Computed values

Formula, Space group, Method, Result
RbSn2(AsO4)3, R-3c, DFT-r2SCAN, avg. Bader charge (Rb) 0.90 e; avg. Bader charge (Sn) 2.75 e; avg. Bader charge (As) 2.92 e; avg. Bader charge (O) -1.26 e
RaThSb2, R-3m, r²SCAN+rVV10, avg. Bader charge (Ra) 1.33 e; avg. Bader charge (Th) 1.87 e; avg. Bader charge (Sb) -1.60 e